Calculated properties

When the reaction O-AlEt(OH)* + H2O → O-Al(OH)2* + C2H6 (co-reactant's ligand exchange; following O-H* + AlEt3 → O-AlEt2* + C2H6 and then O-AlEt2* + H2O → O-AlEt(OH)* + C2H6; the grafted Al is bonded to one O and one OH of the surface) on hydroxylated α-cristobalite SiO₂(101) (single silanols, 4.9 OH/nm²) (A_cell = 1.63 nm²) is calculated with r²SCAN+rVV10, the change in zero-point energy from the adsorbed initial state to the transition state is -0.14 eV, the ZPE correction to the TS energy (relative to separated reactants) is -0.02 eV and the ΔZPE (separated reactants → separated products) is 0.06 eV.